DFT results

formula	symmetry	system	functional	remark	result
NbSi2C3	P3m1	N_C (next to 1 Nb and 3 Si), 1 in every 12 substituted	PW91	-	density of states N(E) averaged over approximately EF ± 0.4 eV 0.370 states/eV per atom
CdBiO2Br	P2_1/m	-	PBE+D3(BJ)	-	average Br nearest-neighbor distance 2.680 Å
hafnium orthosilicate (HfSiO4)	Cmmm	(010) facet, 9.7 Å thick layer	DFT-LDA	doubtful	calculated minimum direct band gap 1.040 eV
Ti2CuAl	Cmmm	Ti_Al^{0}, 32-site supercell	revTPSS	-	density of states N(E) averaged over approximately EF ± 0.4 eV 0.983 states/eV per atom
FeOCl-type zirconium nitride iodide	-	atomically thin sheet, 1 layer thick	CHGNet 0.3.0+D3(BJ) (machine-learned potential)	-	energy of cleavage 0.29 J/m^2
ordered KBr0.5Cl0.5	P4/mmm	-	HSE06@PBE	-	calculated widest band gap in the vicinity of the Fermi level 5.508 eV; calculated occupied-unoccupied gap 5.508 eV
NbSiC2(10-10) surface	P6_3mc	5.5 Å thick layer	DFT-LDA	-	density of states N(E) averaged over approximately EF ± 0.2 eV 0.471 states/eV per atom
TiSi4C5	Cm	-	DFT-LDA	-	a-axis lattice constant 5.367 Å; unit-cell parameter b 3.099 Å; cell length c 12.96 Å; volumetric mass density 3.426 g cm⁻³; nearest-neighbor distance averaged over all atoms 1.890 Å; average distance from Ti to its 4 nearest neighbors 1.986 Å